Simulation summary

crystal	space group	system	theory	remark	result
CH2CH2OH adsorbed at Ru(0001) with 3.1 nm⁻² of pre-adsorbed Me-amd	-	1.59 nm² cell, Me-amd: N,N'-dimethylacetamidinate	RPBE//rev-vdW-DF2	the same calculation in rev-vdW-DF2 missed its lab check on clean surfaces; the clean surface's cell may differ in width	adsorption energy difference from the bare surface (positive if weaker) 1.87 eV
pristine (10-10) face of GaN	-	ordered monolayer of the thiol C7H8S (R-SH → RS* + H*, R = benzyl, H* on a surface anion)	BEEF-vdW on rev-vdW-DF2 geometries	not checked against measurements; a small difference, which magnifies errors	reaction energy per additional molecule as coverage goes from 2.43 to 3.04 nm⁻² (negative if favourable) -2.6 eV; reaction energy per additional molecule as coverage goes from 3.04 to 4.06 nm⁻² (negative if favourable) -2.7 eV
alpha-quartz SiO2	P3221	germanium–copper complex (Ge(Si)–Cu(i)), lowest-energy structure taken separately for each charge	HSE	the supercell may bias an open shell's anisotropy; not checked against measurements	lowest principal elastic dipole moment at charge +2 and E_F = E_v (positive sign: defect expands the lattice) -2.8 eV; elastic dipole P_mid (intermediate eigenvalue, positive for outward expansion of the crystal), charge +2, E_F = VBM -0.9 eV; elastic dipole tensor, max. principal value (q = +2, E_F at VBM, > 0 for expansion) 4.0 eV
Cl impurity at the Σ9 (114)[1-10] symmetric tilt grain boundary in body-centered cubic W	-	solute concentration at the boundary of 1 atom/0.85 nm²	r²SCAN	this method missed its lab check	segregation energy at the most stable site, relative to a substitutional site in bulk W (negative = favorable segregation) -3.21 eV
monoclinic HfO2	P21/c	tantalum–yttrium complex (Ta(Hf)–Y(Hf)), lowest-energy structure taken separately for each charge	DD-r2SCAN	not checked against measurements	lowest eigenvalue of the elastic dipole tensor in charge state 0 (positive for lattice expansion) 1.9 eV; second-largest principal component of the elastic dipole tensor for charge state 0 (positive if the defect expands the lattice) 3.9 eV; highest principal component of the elastic dipole tensor, P_max (charge state 0, positive for expansion of the host) 7.6 eV
N dangling bond (backed by two Si) with S in place of the N near the interface of SiO2 on Si3N4	-	4.4 Å into the a-Si3N4 from interface 1	HSE	one site in one model; a metastable level; the glass itself may hold the carrier; this method missed its lab check	thermodynamic charge-state transition energy (+2/+1) measured from the valence band top of amorphous Si3N4 0.24 eV; thermodynamic charge-state transition energy (+1/0) measured from the valence band top of amorphous Si3N4 0.22 eV
TiAl	P4/mmm	Ar migration by the interstitial mechanism, in the fastest direction, within the (001) plane, under 1 bar of Ar, as if the solution stayed dilute and no compound formed	r2SCAN+rVV10 + harmonic transition-state theory on rescaled r2SCAN geometries and vibrations	not checked against measurements; run without spin, though r2SCAN would give the crystal moments; reaching this path from the most stable site may cost more	log₁₀ of the permeability Φ (atoms m⁻¹ s⁻¹) at 100 °C -114.1; log₁₀ of the permeability Φ (atoms m⁻¹ s⁻¹) at 400 °C -56.3; log₁₀ of the permeability Φ (atoms m⁻¹ s⁻¹) at 800 °C -29.4
SiH3 adsorbed on the Si-terminated Mo3Si(110) surface precovered with 8.9 Si atoms/nm²	-	in-plane cell area 1.35 nm²	RPBE//rev-vdW-DF2	the same calculation in rev-vdW-DF2 missed its lab check on clean surfaces	E_form using SiH4 gas and H2 gas as references -0.42 eV; adsorption energy difference from the bare surface (positive if weaker) 0.26 eV
3C-SiC	-	phosphorus–vacancy complex (P(Si)–Vac(Si)), 3C polytype, charge -1, spin 1, about Cs symmetry, nucleus: Si with 4 C at 1.82 to 1.92 Å, 1.82 Å from the atom with the most spin, mean of 2 alike	r2SCAN on HSE06 geometries	-	net unpaired spin inside the atomic Voronoi polyhedron 0.007 electrons
hexagonal La2O3	P-3m1	silicon–vacancy complex (Si(La)–Vac(O)), charge 0, spin 1/2, on the O site with 4 La at a mean 2.39 Å, about Cs symmetry, nucleus: O with 4 La at 2.36 to 2.41 Å, 4.66 Å from the atom with the most spin	r2SCAN on HSE06 geometries	this charge is never the stable one	net unpaired spin inside the atomic Voronoi polyhedron 0.026 electrons
Cl–Si(100)(2×1) with one Si–Cl bond per dimer atom	-	C atom (in C7H6O; bonded to H and 2 C; one of 5 alike) of reacted benzaldehyde (inserted into a surface Si-Si bond), at a coverage of 0.85/nm²	PBEsol ΔSCF on r2SCAN+rVV10 geometries	not checked against measurements; other products may be lower	core-level C 1s binding-energy shift (relative to C bonded to H and 2 C in gaseous benzaldehyde, a mean over 5 such atoms) -1.37 eV
In-Ga-Zn oxide (amorphous, 3:2:1 metal atomic ratio)	-	In atom (bonded to 6 O; 3.13 Å from the defect) at an O vacancy holding two H (charge 0; as two H on metals; the missing O was bonded to 1 In and 2 Ga; nearest metals Ga at 2.1 Å, In at 2.1 Å, Ga at 2.4 Å, Ga at 3.2 Å and In at 3.7 Å)	r²SCAN	such values missed their lab check, which had only other elements; a learned potential made the glass; the sign means little, as η is near 1	¹¹⁵In NMR quadrupolar coupling parameter C_Q 180 MHz; electric field gradient asymmetry parameter 0.90
TiN(111)/orthorhombic Hf0.5Zr0.5O2/TiN(111) stack with 5.6 additional O atoms per nm²	-	C on N's site (1.1 Å into the electrode from the electrode's outer plane that the polarization points towards; nearest its centre are C at 0.0 Å, Ti at 2.1 Å and Ti at 2.1 Å) in a stack	PBEsol on r2SCAN geometries	atoms' shifts narrowly missed their lab check; one small model of the interface; the oxide has a head-to-head domain wall	initial-state ΔBE(Ti 2p) due to the defect (avg. of 3 atoms, lower ΔBE of 2 site types 2.1 Å from defect center) -0.15 eV; defect-induced Ti 2p core-level binding energy shift (initial-state approximation, mean of 3 atoms at 2.1 Å from the defect centre, higher-valued of 2 groups there) -0.10 eV; O 1s ΔBE due to the defect (initial state, single atom, r = 2.9 Å from the defect centre) 0.00 eV; initial-state ΔBE(N 1s) due to the defect (avg. of 5 atoms, lower ΔBE of 2 site types 3.0 Å from defect center) -0.06 eV; defect-induced N 1s core-level binding energy shift (initial-state approximation, mean of 3 atoms at 3.0 Å from the defect centre, higher-valued of 2 groups there) -0.02 eV; O 1s ΔBE due to the defect (initial state, single atom, r = 3.0 Å from the defect centre) -0.02 eV
zinc-blende ZnS	-	aluminum–vacancy complex (Al(Zn)–Vac(Zn)), charge -1, Cs symmetry, local vibrational mode: the highest of 5 found about its light atoms, mainly a stretch of S-Al	HSE06 at r2SCAN's lattice	the defect has a further local mode, which wasn't calculated	harmonic wavenumber for a supercell of 64 lattice sites with single-k-point sampling 485 1/cm
rhombohedral Bi2Se3	-	boron substituting for selenium (B(Se)), at the 3a Wyckoff position with 6 Bi nearest neighbours, average distance 3.07 Å	r2SCAN+rVV10	this charge state isn't settled	distance between B and its nearest neighbor Se in the +5 charge state 2.09 Å; boron displacement from the lattice site in the +5 charge state 4.28 Å; distance between B and its nearest neighbor Se in the +3 charge state 2.08 Å; boron displacement from the lattice site in the +3 charge state 4.23 Å; distance between B and its nearest neighbor Bi in the -3 charge state 2.65 Å; boron displacement from the lattice site in the -3 charge state 0.00 Å
HCOOH adsorbate on Pt(111)	-	-	RPBE//rev-vdW-DF2	the same calculation in rev-vdW-DF2 missed its lab check	binding energy to the surface (negative if bound) 0.04 eV; formation energy referenced to gas-phase H2O, CH4 and H2 2.17 eV
an extra Li atom in amorphous Ni55W45	-	relaxed from the largest voids, mean over sites	r²SCAN	this method missed its lab check; a learned potential made the glass; other atoms move most in some hops; some hops end in hardly any well; single hops understate the barrier to diffusion	min E_m (single hop) 1.65 eV
surface reaction SiBr2I2_ads → SiBr2I_ads + I_ads on tetragonal MoSi2(110) terminated by both Mo and Si atoms	-	-	r2SCAN+rVV10//rev-vdW-DF2	not checked against measurements	ΔE of reaction with adsorbates at infinite separation -0.73 eV
monoclinic ZrO2	-	magnesium–silicon complex (Mg(Zr)–Si(Zr)), charge -2, C1 symmetry, local vibrational mode: the highest of 3	r²SCAN	the structure may be metastable in r2SCAN	modal KE fraction (O neighbour, 1.64 Å from defect Si) 0.47; kinetic energy distribution (KED) fraction for the Si atom in the defect 0.36; modal KE fraction (O neighbour, 1.65 Å from defect Si) 0.12
a-InGaO (In:Ga = 1:2)	-	In atom (bonded to 6 O; 3.59 Å from the defect) at an O vacancy holding one H (charge +1; as H on metal; the missing O was bonded to 2 In and 1 Ga; nearest metals Ga at 1.9 Å, In at 2.7 Å, Ga at 3.0 Å, Ga at 3.2 Å and In at 3.2 Å)	HSE06 on r2SCAN geometries	such values missed their lab check, which had only other elements; a learned potential made the glass	¹¹⁵In NMR quadrupolar coupling parameter C_Q -193 MHz
the reaction Co(CO)3(NO)* → Co(CO)2(NO)* + CO* on Co/Si-terminated CoSi(100) precovered with 5.1 CH3 per nm²	-	1.17 nm² cell	r2SCAN+rVV10//rev-vdW-DF2	the same calculation in rev-vdW-DF2 missed its lab check on clean surfaces' barriers; the barrier may be too high, as the path starts above the reactants' lowest state; the layer rearranges into a higher form than its reference, and a lower one may exist; any barrier to entering the layer is left out; the slab's lower magnetic state isn't used	transition-state energy referenced to the vapor-phase reactant -1.41 eV
cleavage of CH3C* into CH2C* + H* on a D0₂₃ ZrAl3(110) slab terminated by Al	-	-	r2SCAN+rVV10//rev-vdW-DF2	not checked against measurements	ΔE of reaction with adsorbates at infinite separation 0.09 eV
decomposition step of surface-bound cyclic CH(O)CHCH2CH2CHCH to cyclic CH(O)CHCHCH2CHCH plus adsorbed H on Rh(100)	-	-	RPBE//rev-vdW-DF2	not checked against measurements	ΔE of reaction with adsorbates at infinite separation -0.37 eV
bulk CuCl	F-43m	etch reaction CuCl(s) + 2 pyridine(g) → CuCl(py)2(g) (py = pyridine)	r2SCAN+rVV10	-	overall ΔE per removed atom -0.08 eV